First-principles data

* Si0.5Ge0.5(100)-(2×1), with one H on each dimer atom, etch step (*Si)2(*SiH)GeH + H2O(g) → (*Si)(*SiH)GeH(OH) + *SiH (H2O breaking the Ge-Si back bond), at a site where one Ge atom starts bonded to H at 1.54, Si at 2.40, Si at 2.41, Si at 2.44 Å, 1.22 nm² cell: ωB97M-V//r²SCAN+rVV10 (remark: not checked against measurements; one random arrangement of the alloy) adsorption energy before reaction (negative if bound) -0.26 eV, reaction energy (from the separated reactants to the product) 0.64 eV